Within PBEsol, Ni2Be3Si [R-3m] is found to have a phonon-limited resistivity at 300 K along the best direction of 9.99 μΩ cm, a ratio of the highest to the lowest resistivity by direction of 1.77, a phonon-limited resistivity at 77 K by Ziman's formula of 0.99 μΩ cm, a rise of the phonon-limited resistivity with temperature at 300 K of 0.441 % per K, a Drude lifetime of the electrons at 300 K of 13.7 fs and a plasma energy in PBEsol of 5.53 eV.

Within PBEsol, TiMnB4 [P6/mmm] is found to have a phonon-limited resistivity at 300 K along the best direction of 23.22 μΩ cm, a size of the mean spin polarisation of a current that phonons alone scatter of 0.00 % and a largest spin polarisation along any direction of a current that phonons alone scatter of 0.00 %.

Within r2SCAN, Ti4Ag9C3 [R-3m] (spin-orbit: if heavy) is found to have a phonon-limited resistivity at 300 K along the best direction of 6.89 μΩ cm, a ratio of the highest to the lowest resistivity by direction of 4.07, a phonon-limited resistivity at 77 K by Ziman's formula in r2SCAN, with any correction for spin-orbit coupling of 1.37 μΩ cm, a rise of the phonon-limited resistivity with temperature at 300 K in r2SCAN, with any correction for spin-orbit coupling of 0.399 % per K, a Drude lifetime of the electrons at 300 K in r2SCAN, with any correction for spin-orbit coupling of 23.9 fs and a plasma energy in r2SCAN, with any correction for spin-orbit coupling of 4.72 eV.

Ni3PtSi4 [P21/m] was studied in r2SCAN, where its phonon-limited resistivity at 300 K along the best direction equals 14.04 μΩ cm.

ScCuAl4 [I4/mmm] was studied in r2SCAN, where its phonon-limited resistivity at 300 K along the best direction equals 11.70 μΩ cm, its ratio of the highest to the lowest resistivity by direction equals 3.15, its phonon-limited resistivity at 77 K by Ziman's formula in r2SCAN equals 1.72 μΩ cm, its rise of the phonon-limited resistivity with temperature at 300 K in r2SCAN equals 0.391 % per K, its Drude lifetime of the electrons at 300 K in r2SCAN equals 17.4 fs and its plasma energy in r2SCAN equals 4.31 eV.

Within PBEsol, Ti2MnNi3Sb3 [Imm2] is found to have a phonon-limited resistivity at 300 K along the best direction of 49.74 μΩ cm, a mean spin polarisation of a current that phonons alone scatter of -58 %, a size of the mean spin polarisation of a current that phonons alone scatter of 58 % and a largest spin polarisation along any direction of a current that phonons alone scatter of 68 %.

YSc4O [Cmcm] was studied in r2SCAN, where its phonon-limited resistivity at 300 K along the best direction equals 74.09 μΩ cm.

Within PBEsol, VFeCo4Ga2 [I41/amd] is found to have a phonon-limited resistivity at 300 K along the best direction of 32.31 μΩ cm.

FeNi6Zn [P4/mmm] was studied in PBEsol, where its phonon-limited resistivity at 300 K along the best direction equals 3.31 μΩ cm, its mean spin polarisation of a current that phonons alone scatter equals 82 %, its size of the mean spin polarisation of a current that phonons alone scatter equals 82 % and its largest spin polarisation along any direction of a current that phonons alone scatter equals 84 %.

CmScRh2 [P4/mmm] was studied in PBEsol, where its phonon-limited resistivity at 300 K along the best direction equals 11.99 μΩ cm, its size of the mean spin polarisation of a current that phonons alone scatter equals 0.00 % and its largest spin polarisation along any direction of a current that phonons alone scatter equals 0.00 %.

CaCo2 [Fd-3m] was studied in PBEsol, where its phonon-limited resistivity at 300 K along the best direction equals 36.17 μΩ cm, its mean spin polarisation of a current that phonons alone scatter equals 72 %, its size of the mean spin polarisation of a current that phonons alone scatter equals 72 % and its largest spin polarisation along any direction of a current that phonons alone scatter equals 72 %.

Within PBEsol, MnAg3 [Pm-3m] is found to have a phonon-limited resistivity at 300 K along the best direction of 9.36 μΩ cm, a size of the mean spin polarisation of a current that phonons alone scatter of 0.00 % and a largest spin polarisation along any direction of a current that phonons alone scatter of 0.00 %.

Within PBEsol, FeNi4Cu [C2/m] is found to have a phonon-limited resistivity at 300 K along the best direction of 2.59 μΩ cm, a mean spin polarisation of a current that phonons alone scatter of 89 %, a size of the mean spin polarisation of a current that phonons alone scatter of 89 % and a largest spin polarisation along any direction of a current that phonons alone scatter of 93 %.

CaNiAl4Ge2 [R-3m] (spin-orbit: if heavy) was studied in r2SCAN, where its phonon-limited resistivity at 300 K along the best direction equals 22.14 μΩ cm, its ratio of the highest to the lowest resistivity by direction equals 2.15, its phonon-limited resistivity at 77 K by Ziman's formula in r2SCAN, with any correction for spin-orbit coupling equals 3.33 μΩ cm, its rise of the phonon-limited resistivity with temperature at 300 K in r2SCAN, with any correction for spin-orbit coupling equals 0.385 % per K, its Drude lifetime of the electrons at 300 K in r2SCAN, with any correction for spin-orbit coupling equals 11.0 fs and its plasma energy in r2SCAN, with any correction for spin-orbit coupling equals 4.06 eV.

CuIrTe2 [P-3m1] was studied in PBEsol, where its phonon-limited resistivity at 300 K along the best direction equals 22.92 μΩ cm, its ratio of the highest to the lowest resistivity by direction equals 1.42, its phonon-limited resistivity at 77 K by Ziman's formula equals 5.07 μΩ cm, its rise of the phonon-limited resistivity with temperature at 300 K equals 0.347 % per K, its Drude lifetime of the electrons at 300 K equals 15.0 fs and its plasma energy in PBEsol equals 3.58 eV.

Within r2SCAN, Li2Pd3 [P63/mmc] (spin-orbit: if heavy) is found to have a phonon-limited resistivity at 300 K along the best direction of 3.66 μΩ cm, a ratio of the highest to the lowest resistivity by direction of 8.56, a phonon-limited resistivity at 77 K by Ziman's formula in r2SCAN, with any correction for spin-orbit coupling of 0.85 μΩ cm, a rise of the phonon-limited resistivity with temperature at 300 K in r2SCAN, with any correction for spin-orbit coupling of 0.363 % per K, a Drude lifetime of the electrons at 300 K in r2SCAN, with any correction for spin-orbit coupling of 25.0 fs and a plasma energy in r2SCAN, with any correction for spin-orbit coupling of 6.14 eV.

Within r2SCAN, Mg11N [P-3m1] is found to have a phonon-limited resistivity at 300 K along the best direction of 9.13 μΩ cm, a ratio of the highest to the lowest resistivity by direction of 3.15, a phonon-limited resistivity at 77 K by Ziman's formula in r2SCAN of 1.46 μΩ cm, a rise of the phonon-limited resistivity with temperature at 300 K in r2SCAN of 0.382 % per K, a Drude lifetime of the electrons at 300 K in r2SCAN of 18.1 fs and a plasma energy in r2SCAN of 4.79 eV.

Within r2SCAN, LuCuAl4 [I4/mmm] is found to have a phonon-limited resistivity at 300 K along the best direction of 7.71 μΩ cm, a ratio of the highest to the lowest resistivity by direction of 1.70, a phonon-limited resistivity at 77 K by Ziman's formula in r2SCAN of 1.18 μΩ cm, a rise of the phonon-limited resistivity with temperature at 300 K in r2SCAN of 0.379 % per K, a Drude lifetime of the electrons at 300 K in r2SCAN of 17.6 fs and a plasma energy in r2SCAN of 5.57 eV.

Within r2SCAN, Na2BaO [I4/mmm] (spin-orbit: if heavy) is found to have a phonon-limited resistivity at 300 K along the best direction of 5.73 μΩ cm, a ratio of the highest to the lowest resistivity by direction of 176.57, a phonon-limited resistivity at 77 K by Ziman's formula in r2SCAN, with any correction for spin-orbit coupling of 1.53 μΩ cm, a rise of the phonon-limited resistivity with temperature at 300 K in r2SCAN, with any correction for spin-orbit coupling of 0.354 % per K, a Drude lifetime of the electrons at 300 K in r2SCAN, with any correction for spin-orbit coupling of 46.9 fs and a plasma energy in r2SCAN, with any correction for spin-orbit coupling of 3.49 eV.

Ca2ReC2 [Pnma] was studied in r2SCAN, where its phonon-limited resistivity at 300 K along the best direction equals 17.03 μΩ cm, its ratio of the highest to the lowest resistivity by direction equals 111.31, its phonon-limited resistivity at 77 K by Ziman's formula in r2SCAN equals 6.03 μΩ cm, its rise of the phonon-limited resistivity with temperature at 300 K in r2SCAN equals 0.422 % per K, its Drude lifetime of the electrons at 300 K in r2SCAN equals 42.7 fs and its plasma energy in r2SCAN equals 1.51 eV.

Within PBEsol, Co4Si7P [P-43m] is found to have a phonon-limited resistivity at 300 K along the best direction of 10.69 μΩ cm, a ratio of the highest to the lowest resistivity by direction of 1.00, a phonon-limited resistivity at 77 K by Ziman's formula of 1.01 μΩ cm, a rise of the phonon-limited resistivity with temperature at 300 K of 0.412 % per K, a Drude lifetime of the electrons at 300 K of 15.1 fs and a plasma energy in PBEsol of 5.50 eV.

TiVB2 [Amm2] was studied in PBEsol, where its phonon-limited resistivity at 300 K along the best direction equals 7.36 μΩ cm, its ratio of the highest to the lowest resistivity by direction equals 2.72, its phonon-limited resistivity at 77 K by Ziman's formula equals 0.47 μΩ cm, its rise of the phonon-limited resistivity with temperature at 300 K equals 0.497 % per K, its Drude lifetime of the electrons at 300 K equals 19.6 fs and its plasma energy in PBEsol equals 4.45 eV.

Ni2Cu4Ga6Al3 [P4/mmm] (spin-orbit: if heavy) was studied in r2SCAN, where its phonon-limited resistivity at 300 K along the best direction equals 9.44 μΩ cm, its ratio of the highest to the lowest resistivity by direction equals 2.52, its phonon-limited resistivity at 77 K by Ziman's formula in r2SCAN, with any correction for spin-orbit coupling equals 2.05 μΩ cm, its rise of the phonon-limited resistivity with temperature at 300 K in r2SCAN, with any correction for spin-orbit coupling equals 0.358 % per K, its Drude lifetime of the electrons at 300 K in r2SCAN, with any correction for spin-orbit coupling equals 10.4 fs and its plasma energy in r2SCAN, with any correction for spin-orbit coupling equals 6.32 eV.

Within r2SCAN, Mo4RuAl6B4 [Immm] (spin-orbit: if heavy) is found to have a phonon-limited resistivity at 300 K along the best direction of 16.26 μΩ cm, a ratio of the highest to the lowest resistivity by direction of 12.88, a phonon-limited resistivity at 77 K by Ziman's formula in r2SCAN, with any correction for spin-orbit coupling of 2.60 μΩ cm, a rise of the phonon-limited resistivity with temperature at 300 K in r2SCAN, with any correction for spin-orbit coupling of 0.435 % per K, a Drude lifetime of the electrons at 300 K in r2SCAN, with any correction for spin-orbit coupling of 24.2 fs and a plasma energy in r2SCAN, with any correction for spin-orbit coupling of 2.59 eV.